Calculated properties

Ti2Cr6C4AsP3 (Cm, #8), in the Ti2V6C4AsP3 lattice by DFT-r2SCAN (remark: doubtful) -> nearest-neighbor distance averaged over all atoms 2.153 Å, mean distance d_avg of the 3 nearest atoms from the Cr site 2.062 Å
TiPtSe4 (P2/m), at 1.5 GPa by r2SCAN+rVV10 -> density of states within about 0.2 eV of the Fermi energy 0.196 states/eV per atom
InBiSe2 (C2/m, #12) by DFT-r2SCAN -> ΔEf -0.5 eV/atom
MgScBi (P4/nmm, #129) by PET-OMat-S (machine-learned potential) -> lowest optical-branch frequency at the BZ center (negative for an imaginary mode) 59.09 cm^-1